DFT results

fluorine substituting for oxygen in amorphous InGaZnO4 generated with a cooling rate of 3 K/ps, where the host O had bonds of 1.97 Å to Zn and 2.10, 2.27 and 2.45 Å to In, Fermi level at the bottom of the conduction band, with respect to 1/2 F2 and 1/2 O2 | HSE06 (relaxed in HSE06) (remark: a learned potential made the glass; not checked against measurements; one site in one model) | charged-state formation energy (q = +1): -1.25 eV
free-standing (112) slab of tetragonal (P42/nmc) HfO2 with 8 cation layers, 3.6 × 3.6 × 5.2 Å cell setting, surface peroxide formed by adding 1 O per face per 36 Å² cell | r²SCAN+rVV10 (remark: not checked against measurements) | mean cation–anion bond length in cation layer 7 (numbered from the higher-vacuum-level side): 2.136 angstrom | mean cation–anion bond length in cation layer 8 (numbered from the higher-vacuum-level side): 2.101 angstrom
Si (No. 227), ordered substitutional alloy with Al occupying 1/16 of the Si sites, neutral Si15Al supercell, space group F-43m, (111)[11-2] shear, all other stress components relaxed | DFT-PBEsol | true stress in shear at 1.4% strain: 0.47 GPa | true stress in shear at 3.5% strain: 1.18 GPa | true stress in shear at 7% strain: 2.41 GPa | true stress in shear at 10.5% strain: 3.58 GPa | true stress in shear at 14% strain: 4.52 GPa | true stress in shear at 17.5% strain: 5.18 GPa
nitrogen in-diffusion at the stepped Mo(321) surface, 1.8 × 10¹⁴ N atoms/cm², migration from the most favorable site no deeper than 2.15 Å to the most favorable one 2.15–4.3 Å deep | BEEF-vdW on rescaled rev-vdW-DF2 geometries | overall energy barrier without zero-point correction: 1.21 eV
Si(CH3)2(OC(CF3)(CHC(CF3)(O)))* → Si(CH3)(OC(CF3)(CHC(CF3)(O)))* + CH3* on the Ru(0001) surface | RPBE//rev-vdW-DF2 (remark: not checked against measurements) | energy change of the surface reaction, each species adsorbed on its own: -0.35 eV
amorphous In-Ga-Zn oxide (In:Ga:Zn = 1:3:6), O atom (bonded to 2 In and 1 Ga at 1.84 to 2.20 Å), defect-free, quenched sample 3 | HSE06 on r²SCAN geometries (remark: such values missed their lab check; a learned potential made the glass) | ¹⁷O QCC (C_Q): 5.70 MHz
amorphous SiO2 film surface with an areal OH density of 4.1/nm², HfCl4 adsorbed on a full inhibitor layer of dichlorodimethylsilane (bound by SiMe2Cl2 + H* → SiC2H6Cl* + HCl; 2.8 per nm²), 10 Pa gas pressure, 1.45 nm² cell | transition-state theory on optB88-vdW//r²SCAN+rVV10 (remark: not checked against measurements; one patch of a glass that a learned potential made; the slab has a lower form; with estimated vibrations) | lg θ_eq for molecular adsorption at 250 °C, with no reactions considered: -7.7
tetragonal BaTiO3(001) film (space group P4mm) between two short-circuited SrO-terminated SrRuO3(001) electrodes, 17 cation planes thick, ending in TiO2, cubic perovskite SrRuO3 strained to fit the film, abrupt single-domain model, with Hf in place of all the outermost cations at its top interface, polarized toward the top interface | PBEsol on r²SCAN+rVV10 geometries (remark: the same calculation in HSE06 missed its lab check; a band edge may be pinned at the Fermi level) | n-type SBH (polarization away from the interface): 0.85 eV | electron Schottky barrier height with polarization pointing toward the interface: 0.14 eV | hole injection barrier at the electrode from which the polarization points away: 0.95 eV | p-type Schottky barrier with polarisation pointing towards the interface: 1.66 eV
initially bare monoclinic ZrO2(-111), after replacing 5.3 O per nm² by 2 F each, reaction O(surface) + F2(g) → 2 F(surface) + 1/2 O2(g), 1.33 nm² cell | RPBE//r²SCAN+rVV10 (remark: not checked against measurements) | integral reaction energy at this coverage, averaged from zero coverage: -4.51 eV
bixbyite In2O3 (No. 206), Fe_In center, charge state +1, S = 2, In site with 6 O neighbors at 2.19 Å on average, approximate C2 symmetry | DFT-HSE06 | integrated spin density summed over all Fe sites: 3.77 electrons | integrated spin density summed over all In sites: 0.04 electrons | integrated spin density summed over all O sites: 0.19 electrons
reaction CH3C(CH2)CH3* + O* → CH3C(CH2)CH2* + OH* on the W(110) surface | r²SCAN+rVV10//rev-vdW-DF2 (remark: not checked against measurements) | energy change of the surface reaction, each species adsorbed on its own: 0.29 eV
gas-phase dissociative electron attachment e⁻ + Co(allyl)(CO)3 → Co(allyl)(CO)2⁻ + CO | r²SCAN-D4//ωB97X-D3(BJ) (remark: not checked against measurements; the double hybrid and the other functionals disagree) | thermodynamic threshold energy at 0 K: 0.29 eV
a Si dangling bond (backed by two Si and one O) near the interface of SiO2 on Si(001), 1.2 Å into the Si from interface 1, total charge 0, reaction: Si• + H2O → Si-OH + H | DFT-HSE06 (remark: one path at one site in one model; the released atom ends up bonded, not free; an end point may not be fully relaxed; more than one step, with one saddle converged; the path dips below its start; not checked against measurements) | energy barrier from the initial state to the transition state: 0.59 eV
InAs (F-43m), intrinsic stacking fault on (111), in a short supercell | HSE06 on r²SCAN geometries (remark: the same calculation in r2SCAN missed its lab check on alloys) | fault energy per unit area: 25.6 mJ/m²
RhSi (P213) | PBEsol on rescaled r²SCAN geometries | Fermi-level density of states D(E_F) of the bulk crystal: 0.132 states/(eV atom)
reaction Ir(CH2CHCH2)(CO)3* + H* → Ir(CO)3* + CH3CHCH2* on the Ir(211) surface | optB88-vdW//rev-vdW-DF2 (remark: the same calculation in rev-vdW-DF2 missed its lab check; a lower minimum lies just before the saddle; only an estimate, as no saddle converged) | E_a relative to separately adsorbed reactants: 0.53 eV
gas-phase dissociative electron attachment e⁻ + Me-amd → CH3NC(CH3)N + CH3⁻, parent molecule: the neutral radical of the N,N'-dimethylacetamidinato ligand | PBE0-D3(BJ)//ωB97X-D3(BJ) (remark: not checked against measurements) | thermodynamic threshold energy at 0 K: 3.21 eV
wurtzite AlN with Ca on 16.7% of the cation sites and Si on 16.7% of the cation sites, (0001) film at +3% biaxial strain, one quasi-random Al32Ca8Si8N48 cell | DFT (LDA) (remark: not checked against measurements) | longitudinal bulk acoustic wave velocity along the c axis, open circuit: 9.26 km s⁻¹
lone Bi atom on a substrate-free pristine 1T-TiS2 single layer | rev-vdW-DF2 on r²SCAN+rVV10 geometries (remark: not checked against measurements; assumes that the spin changes freely) | energy barrier for passing through the monolayer from the landing site: 3.55 eV
amorphous Al2O3 film surface with an areal OH density of 7.2/nm², full inhibitor layer of (tert-butyl)(dimethylamino)dimethylsilane (bound by SiMe2(tBu)(NMe2) + H* → SiC6H15* + C2H7N), 1.11 nm² supercell, coverage of 1.8 molecules/nm² | HSE06-D3(BJ)//r²SCAN+rVV10 (remark: r2SCAN+rVV10 missed its lab check on layers' densities and losses; one patch of a glass that a learned potential made; the slab has a lower form; this layer may not form) | average ΔE of reaction per molecule: -1.34 eV | reaction energy for returning the most weakly bound molecule to the layer: -1.29 eV
Ge + Re system (two neutral atoms in free space), spin treatment: unrestricted, state: lowest found | scalar-relativistic r²SCAN | number of unpaired electrons (n_α − n_β) at r = 1.4 Å: 3 | number of unpaired electrons (n_α − n_β) at r = 1.5 Å: 3 | number of unpaired electrons (n_α − n_β) at r = 1.6 Å: 3 | number of unpaired electrons (n_α − n_β) at r = 1.8 Å: 3 | number of unpaired electrons (n_α − n_β) at r = 2 Å: 3
SiI2OCH3 adsorbed on Si-terminated ZrSi2(021) (axes c < a < b) | rev-vdW-DF2 | net QTAIM charge on the adsorbate: -0.47 e | work function shift on adsorption at 1 adsorbate per 0.92 nm²: -0.46 eV | highest harmonic wavenumber of the adsorbate: 3027 cm^-1